* BaAg2Te2 in P-3m1: r2SCAN+rVV10 theoretical density 6.57 g/cm3, energy above the convex hull of competing phases 36 meV atom⁻¹, cohesive energy Ec 3.60 eV per atom
* monoclinic F3 S1 Sb1 Sn1 in Pm: an independent-particle absorption spectrum (r2SCAN, shifted to HSE06's gap) birefringence (λ = 589 nm) 0.402, refractive index at 589 nm 2.18, calculated blueshift of the optical absorption onset from the electronic band gap 0.18 eV
* monoclinic Al1 Co1 O6 Sm2 in P21/c: r2SCAN+U shear modulus G 114 GPa, elastic modulus 287 GPa
* hexagonal Cl2 Zr1 in P63/mmc: r2SCAN+D4 effective mass of electrons 0.86 m_0
* triclinic K1 Li1 Mo1 O4 in P1: r²SCAN V/N 18.7 A^3/atom
* hexagonal Ba2 Ca1 F6 in P-62m: r2SCAN, of the electrons alone, at long wavelengths index of refraction (n) 1.573, optical anisotropy Δn 0.008
* monoclinic O5 Rb2 Ti2 in C2/m, gap: G0W0: G0W0@r2SCAN calculated G0W0 direct quasiparticle gap 6.49 eV
* cubic Ca2Sn in Fm-3m: r²SCAN theoretical density 3.08 g/cm3, cohesive energy Ec 3.23 eV per atom; vs measured: Ca2Sn (Pnma): density 3.47 g/cm³ (single crystal, 273 K)
* orthorhombic Be1 O4 Y2 in Pnma: r²SCAN theoretical density 4.58 g/cm3, energy above the convex hull of competing phases 29 meV atom⁻¹, cohesive energy Ec 6.93 eV per atom
* hexagonal H2 Mo1 in P63mc: PBEsol with the coupling to phonons Sommerfeld constant γ 2.77 mJ/(mol K²)
* Hf3Zr3NiTe2 in I4mm: r²SCAN V/N 23.0 A^3/atom
* LaO(IO3) in Cc: r2SCAN+D4 formation energy -1.87 eV per atom